Simulation summary

When tetragonal lead(II) zirconate (PbZrO$_3$) (P4mm, #99) is calculated with r2SCAN meta-GGA, the enthalpy of formation is -2.75 eV atom⁻¹.